Calculated properties

r²SCAN gives CsKPbO3 (cesium potassium lead oxide) (#15) a mean Bader atomic volume of cesium of 35.2 Å^3, a mean Bader atomic volume of potassium of 19.3 Å^3, a mean Bader atomic volume of lead of 17.2 Å^3 and a mean Bader atomic volume of oxygen of 17.5 Å^3.

r²SCAN predicts that LuPbH (lutetium lead hydride) (#187) has a mean Bader atomic volume of lutetium of 15.4 Å^3, a mean Bader atomic volume of lead of 33.1 Å^3 and a mean Bader atomic volume of hydrogen of 7.6 Å^3.